Computed values

Compound	Symmetry	Case	Functional	Remark	Result
intermetallic ZrAu₃	Pmmn	with b the longer of the a and b axes	DFT (PBEsol)	not checked against measurements	total Fermi surface area, summed over both spins 22.0 Å⁻²; average Fermi velocity 5.43 ×10⁵ m/s; electronic density of states at the Fermi energy, N(E_F) 0.484 states/(eV atom)
AlN(10-10) slab with each top Al terminated by a single NH₂ and each top N by a single H	-	N atom (in C9H24HfN3; bonded to 2 C and Hf; one of 3 alike) of the adsorbed product of the step N-H* + Hf(NEtMe)4 → N-Hf(NEtMe)3* + HNEtMe, areal coverage of 1.08 per square nanometer	r2SCAN+rVV10	the product may have lower forms	d(N–C) 1.46 Å; d(N–Hf) 2.13 Å; z coordinate relative to the highest non-hydrogen atom of the slab without adsorbate 2.1 Å
amorphous HfO₂ with 6.7 OH per 100 Å² of surface	-	reaction O-H* + Hf(OtBu)4 → O-Hf(OtBu)3* + tBuOH (Hf(OtBu)4 = tetrakis(tert-butoxo)hafnium) at a full inhibitor layer of aniline (bound by aniline + OH* → C6H6N* + H2O; 4.2 per nm²), less one molecule per cell,, A = 1.19 nm², P = 10 Pa	transition-state theory on rev-vdW-DF2//r2SCAN+rVV10	not checked against measurements; a surface atom is drawn up, over an unknown barrier; an unconfirmed saddle; crowded by its periodic images; one patch of a glass that a learned potential made; with estimated vibrations	Arrhenius activation energy for reaction from the adsorbed state (250 °C) 1.44 eV; log10 of the first-order rate constant for reaction of the adsorbed species, in s⁻¹, at 250 °C -3.0
cubic strontium titanate	-	ruthenium substituting for titanium	DD-RSH-CAM	-	nearest-neighbor Ru-O distance (charge state -2) 2.06 Å; Δr(Ru) from the lattice site, q = -2 0.00 Å
clean amorphous InGaZnO₄ surface	-	surface Zn atom (bonded to 3 O, and to F of the adsorbate; 1.7 Å below the adsorbate-free surface's top heavy atom) beside intact adsorbed SiF4, areal coverage of 0.86 per square nanometer	PBEsol ΔSCF on r2SCAN+rVV10 geometries	its lab check passed, but had no case like this; one small patch, and a learned potential made the glass	Zn 2p3/2 binding energy shift relative to the substrate peak 0.79 eV
gas-phase DEA reaction IrF(CO) + e⁻ → Ir(CO)⁻ + F	-	-	CCSD(T)//ωB97X-D3(BJ)	not checked against measurements; includes a large, rough spin-orbit shift	thermochemical onset at 0 K 2.65 eV
ZrSiO4	I41/amd	interstitial H	r2SCAN meta-GGA	-	net atomic charge of H from Bader analysis, defect charge state +1 0.64 e; net atomic charge of H from Bader analysis, defect charge state -1 -0.75 e
gaseous Mo(NtBu)2(NH2)	-	name: amidobis(tert-butylimido)molybdenum	ωB97M-V//ωB97X-D3(BJ)	-	Mo 4d character of the added electron's orbital in the geometry-optimised anion 66 %; Mo 5s character of the added electron's orbital in the geometry-optimised anion 29 %; rms radius of the added electron's orbital at the anion equilibrium geometry 1.6 Å